Calculated properties

Calculations on brownmillerite Ca2Al2O5 (external pressure of 2 GPa) with GGA-PBEsol yield an atomic volume of 11.1 Å^3/atom.